Calculated properties

crystal, space group, theory, remark, result
sulvanite Cu3NbTe4, -, HSE06 + spin-orbit coupling, -, intrinsic Seebeck coefficient at 900 K with DOS scattering 709 μV K⁻¹
monoclinic LaBi5O9, "Cm, #8", r2SCAN + spin-orbit coupling, "The undoped crystal's own electrons and holes change the coefficient by 10 μV/K or more up to 10¹⁸ per cm³ at 900 K, and the second set's often at heavier doping and lower temperature too. Those values hang on the gap, and on giving electrons and holes the same relaxation time. r2SCAN usually makes a gap too narrow. HSE06 gives these bands a gap of 2.06 eV", intrinsic Seebeck coefficient at 900 K with DOS scattering -750 μV K⁻¹
orthorhombic SrInAs, "Pnma, #62", HSE06 + spin-orbit coupling, -, intrinsic Seebeck coefficient at 300 K with DOS scattering 6 μV K⁻¹; intrinsic Seebeck coefficient at 600 K with DOS scattering 33 μV K⁻¹; intrinsic Seebeck coefficient at 900 K with DOS scattering 56 μV K⁻¹
hexagonal ScIr3B4, "P6_3/m, #176", r2SCAN + spin-orbit coupling, "The undoped crystal's own electrons and holes change the coefficient by 10 μV/K or more up to 10²¹ per cm³ at 300 K, up to 10²¹ at 600 K and up to 10²¹ at 900 K, and the second set's often at heavier doping and lower temperature too. Those values hang on the overlap, and on giving electrons and holes the same relaxation time. r2SCAN can close a real gap. HSE06 gives these bands no gap", intrinsic Seebeck coefficient at 300 K with DOS scattering 30 μV K⁻¹; intrinsic Seebeck coefficient at 600 K with DOS scattering 35 μV K⁻¹; intrinsic Seebeck coefficient at 900 K with DOS scattering 24 μV K⁻¹